{"compound": "4H-SiC", "space_group": "P63mc", "system": "C on Si's site next to P on Si's site, 4H polytype, charge 0, spin 1/2, on the quasi-cubic site of Si and the quasi-cubic site of Si, about C1 symmetry, nucleus: Si with 4 C at 1.88 to 1.89 Å, 2.67 Å from the atom with the most spin", "method": "HSE06", "remark": "this charge is never the stable one; the isotropic part lacks core polarization", "eigenvalue of A(²⁹Si) closest to zero [MHz]": -61.7, "²⁹Si hyperfine parameter A2 (principal values ordered by magnitude) [MHz]": -62.9, "largest-magnitude principal value of the ²⁹Si hyperfine tensor [MHz]": -72.1}
{"compound": "diamond cubic Si", "system": "complex formed by a copper interstitial defect and a substitutional germanium atom, charge 0, spin 1/2, about C2v symmetry, nucleus: Si with 4 Si at 2.35 to 2.36 Å, 4.8 Å from the atom with the most spin, mean of 2 alike", "method": "HSE06", "remark": "probably depends on the cell's size; the isotropic part lacks core polarization", "eigenvalue of A(²⁹Si) closest to zero [MHz]": -57.1, "²⁹Si hyperfine parameter A2 (principal values ordered by magnitude) [MHz]": -57.2, "largest-magnitude principal value of the ²⁹Si hyperfine tensor [MHz]": -62.3}
{"compound": "alpha-quartz SiO2", "space_group": "P3221, No. 154", "system": "complex formed by interstitial oxygen and zirconium substituting for silicon, charge +1, spin 1/2, about C1 symmetry, nucleus: Si with 4 O at 1.60 to 1.64 Å, 3.52 Å from the atom with the most spin", "method": "HSE06", "remark": "the isotropic part lacks core polarization", "eigenvalue of A(²⁹Si) closest to zero [MHz]": 0.10, "²⁹Si hyperfine parameter A2 (principal values ordered by magnitude) [MHz]": 0.12, "largest-magnitude principal value of the ²⁹Si hyperfine tensor [MHz]": -0.82}
{"compound": "monoclinic HfO2", "space_group": "P21/c", "system": "Si on Hf's site next to Ta on Hf's site, charge 0, spin 1/2, about C1 symmetry, nucleus: Si with 3 O at 1.67 to 1.70 Å, part of the defect and with the most spin", "method": "HSE06", "remark": "the isotropic part lacks core polarization", "eigenvalue of A(²⁹Si) closest to zero [MHz]": -1652, "²⁹Si hyperfine parameter A2 (principal values ordered by magnitude) [MHz]": -1653, "largest-magnitude principal value of the ²⁹Si hyperfine tensor [MHz]": -1832}
{"compound": "zinc-blende Si0.5Ge0.5", "system": "complex formed by the silicon vacancy and gallium substituting for silicon, an ordered alloy, charge 0, spin 1/2, about C1 symmetry, nucleus: Si with 4 Ge at 2.39 to 2.41 Å, 2.4 Å from the atom with the most spin", "method": "HSE06", "remark": "the isotropic part lacks core polarization", "eigenvalue of A(²⁹Si) closest to zero [MHz]": -2.88, "²⁹Si hyperfine parameter A2 (principal values ordered by magnitude) [MHz]": -5.19, "largest-magnitude principal value of the ²⁹Si hyperfine tensor [MHz]": -17.7}
{"compound": "sinoite (Si2N2O)", "system": "cobalt substituting for silicon, charge 0, spin 5/2, about C1 symmetry, nucleus: Si with 1 O at 1.60 Å and 3 N at 1.72 to 1.73 Å, 3.21 Å from the atom with the most spin", "method": "HSE06", "remark": "the isotropic part lacks core polarization", "eigenvalue of A(²⁹Si) closest to zero [MHz]": -2.36, "²⁹Si hyperfine parameter A2 (principal values ordered by magnitude) [MHz]": -2.45, "largest-magnitude principal value of the ²⁹Si hyperfine tensor [MHz]": -5.08}
{"compound": "β-Si3N4", "space_group": "P63/m, No. 176", "system": "complex formed by a silicon-on-nitrogen antisite defect and carbon substituting for nitrogen, charge -1, spin 1/2, on the N site with 3 Si at a mean 1.73 Å and the N site with 3 Si at a mean 1.73 Å, about C1 symmetry, nucleus: Si with 3 N at 1.74 to 1.79 Å and 1 C at 1.86 Å, 2.79 Å from the atom with the most spin", "method": "HSE06", "remark": "this charge is never the stable one; the isotropic part lacks core polarization", "eigenvalue of A(²⁹Si) closest to zero [MHz]": -8.21, "²⁹Si hyperfine parameter A2 (principal values ordered by magnitude) [MHz]": -8.53, "largest-magnitude principal value of the ²⁹Si hyperfine tensor [MHz]": -22.6}
{"compound": "zinc-blende GaP", "space_group": "F-43m", "system": "Si on P's site, charge 0, spin 1/2, about Cs symmetry, nucleus: Si with 4 Ga at 2.36 to 2.45 Å, part of the defect and with the most spin", "method": "HSE06", "remark": "probably depends on the cell's size; sensitive to the k-mesh; the isotropic part lacks core polarization", "eigenvalue of A(²⁹Si) closest to zero [MHz]": 28.6, "²⁹Si hyperfine parameter A2 (principal values ordered by magnitude) [MHz]": 29.0, "largest-magnitude principal value of the ²⁹Si hyperfine tensor [MHz]": -60.9}